First-principles data

- SiH3(NMe2) adsorbed on α-cristobalite SiO2(101) with 4.9 F per nm², coverage 0.61 × 10¹⁴ cm⁻², molecular state: rev-vdW-DF2//r2SCAN+rVV10 (remark: not checked against measurements) adsorption energy (negative if bound) -0.33 eV
- Hf(NEtMe)4 adsorbed on amorphous Al2O3 with 7.2 F per nm², coverage 0.45 per nm², intact: rev-vdW-DF2//r2SCAN+rVV10 (remark: not checked against measurements; one small patch, and a learned potential made the glass; the surface is metastable, as it has a lower form; a bond of the surface opens) adsorption energy (negative if bound) -2.39 eV
- SiMe3Cl adsorbed on amorphous HfO2 with 6.7 OH per nm², coverage 0.84 × 10¹⁴ cm⁻², molecular state: RPA+rSE@PBEsol//r2SCAN+rVV10 (remark: not checked against measurements; one small patch, and a learned potential made the glass) adsorption energy (negative if bound) -0.83 eV
- NH3 adsorbed on Si(100)-(2×1), with one Br on each dimer atom, coverage 0.85 per nm², intact: r2SCAN+rVV10 (remark: not checked against measurements) adsorption energy (negative if bound) -0.20 eV